Calculated properties

1. B2 MgAg in #221: DFT-PBEsol (remark: not checked against measurements) λep 0.230, transport lambda from the Eliashberg transport spectral function, 2∫α²_trF(ω)/ω dω 0.243, ωln (log-averaged phonon frequency) 12.2 meV